{"compound": "bare anatase TiO2(101)", "system": "C atom (bonded to H and 2 C) of intact adsorbed acetylacetone (enol), coverage 0.86 per nm²", "method": "r2SCAN+rVV10", "d(C–H) [Å]": 1.08, "minimum C–C bond length [Å]": 1.38, "longest C–C bond [Å]": 1.42, "vertical distance above the highest heavy atom of the adsorbate-free surface [Å]": 2.8}
{"compound": "bare β-Si3N4(0001)", "system": "C atom (bonded to H and 2 C, and to Si of the surface; C-C 1.48 Å, C-surface Si 1.91 Å) of adsorbed MgCp2 (with a ligand detached from its metal), coverage 0.67 per nm²", "method": "r2SCAN+rVV10", "remark": "the surface is metastable, as it has a lower form; partly dissociated, with a bond stretched by over 18%; at best metastable, as a reacted form is lower", "d(C–H) [Å]": 1.11, "vertical distance above the highest heavy atom of the adsorbate-free surface [Å]": 1.6}
{"compound": "bare W(110) slab", "system": "C atom (bonded to 2 H, N and C; one of 3 alike) of intact adsorbed Hf(NEtMe)4, surface coverage 0.67 nm⁻²", "method": "r2SCAN+rVV10", "d(C–H) [Å]": 1.10, "d(C–N) [Å]": 1.49, "d_C-C [Å]": 1.52, "vertical distance above the highest heavy atom of the adsorbate-free surface [Å]": 3.1}
{"compound": "clean (0001) surface of hexagonal La2O3", "system": "C atom (bonded to H, N and C; one of 2 alike) of intact adsorbed pyridine, surface coverage 0.83 nm⁻²", "method": "r2SCAN+rVV10", "d(C–H) [Å]": 1.09, "d(C–N) [Å]": 1.34, "d_C-C [Å]": 1.39, "vertical distance above the highest heavy atom of the adsorbate-free surface [Å]": 2.2}
{"compound": "amorphous SiO2 with a surface fluorine density of 4.1 nm⁻²", "system": "C atom (bonded to 3 H and Hf) of intact adsorbed Hf(MeCp)2Me(OMe), surface coverage 0.69 nm⁻²", "method": "r2SCAN+rVV10", "remark": "one small patch, and a learned potential made the glass; the surface is metastable, as it has a lower form; partly dissociated, with a bond stretched by over 18%", "d(C–H) [Å]": 1.09, "d(C–Hf) [Å]": 2.27, "vertical distance above the highest heavy atom of the adsorbate-free surface [Å]": 2.4}
{"compound": "bare Cu(100) slab", "system": "C atom (in C2H6N; bonded to 3 H and N; one of 2 alike) of the adsorbed product of the step Ti(NMe2)4 → Ti(NMe2)3* + NMe2*, surface coverage 0.99 nm⁻²", "method": "r2SCAN+rVV10", "remark": "the product may have lower forms", "d(C–H) [Å]": 1.10, "d(C–N) [Å]": 1.46, "vertical distance above the highest heavy atom of the adsorbate-free surface [Å]": 2.6}
{"compound": "hydroxylated α-Al2O3(0001), with 15.3 bridging OH per nm²", "system": "C atom (in a molecule with no bond to the surface; bonded to 2 H, N and C; one of 4 alike) of intact adsorbed SiH2(NEt2)2, coverage 0.73 per nm²", "method": "r2SCAN+rVV10", "d(C–H) [Å]": 1.10, "d(C–N) [Å]": 1.46, "d_C-C [Å]": 1.53, "vertical distance above the highest heavy atom of the adsorbate-free surface [Å]": 3.1}
{"compound": "bare (110) face of In0.5Ga0.5As", "system": "C atom (bonded to H and 2 O) of intact adsorbed HCOOH, surface coverage 0.69 nm⁻²", "method": "r2SCAN+rVV10", "remark": "the alloy is an ordered stand-in", "d(C–H) [Å]": 1.09, "d_min(C–O) [Å]": 1.23, "longest C-O bond distance [Å]": 1.30, "vertical distance above the highest heavy atom of the adsorbate-free surface [Å]": 1.8}
{"compound": "clean Si(111)(2×2), adatom–rest-atom model", "system": "C atom (bonded to 2 H, C and S) of intact adsorbed EtSH, surface coverage 0.65 nm⁻²", "method": "r2SCAN+rVV10", "remark": "the real surface's full reconstruction is left out; at best metastable, as a reacted form is lower", "d(C–H) [Å]": 1.09, "d_C-C [Å]": 1.52, "d(C–S) [Å]": 1.84, "vertical distance above the highest heavy atom of the adsorbate-free surface [Å]": 2.5}
{"compound": "AlN(0001) with 0.75 F per top-layer Al atom", "system": "C atom (in C2H5Zn; bonded to 3 H and C) of reacted ZnEt2 (split into C2H5Zn (on F) and C2H5 (on Al)), surface coverage 1.00 nm⁻²", "method": "r2SCAN+rVV10", "remark": "the slab has an unscreened polarization field; other products may be lower", "d(C–H) [Å]": 1.09, "d_C-C [Å]": 1.53, "vertical distance above the highest heavy atom of the adsorbate-free surface [Å]": 3.1}
{"compound": "bare Pd(111) slab", "system": "C atom (in C2H5Al; bonded to 2 H, C and Al) of reacted AlEt3 (split into C2H5Al (on Pd) and 2 × C2H5 (on Pd)), surface coverage 0.95 nm⁻²", "method": "r2SCAN+rVV10", "remark": "other products may be lower", "d(C–H) [Å]": 1.10, "d_C-C [Å]": 1.54, "d(C–Al) [Å]": 1.96, "vertical distance above the highest heavy atom of the adsorbate-free surface [Å]": 3.7}
{"compound": "hydroxylated w-ZnO(0001) with a bridging OH coverage of 5.6 nm⁻²", "system": "C atom (in C2H5O; bonded to 2 H, O and C) of the adsorbed product of the step OH* + EtOH → OEt* + H2O, surface coverage 0.92 nm⁻²", "method": "r2SCAN+rVV10", "remark": "the slab has an unscreened polarization field; the product may have lower forms", "d(C–H) [Å]": 1.10, "d(C–O) [Å]": 1.40, "d_C-C [Å]": 1.52, "vertical distance above the highest heavy atom of the adsorbate-free surface [Å]": 1.4}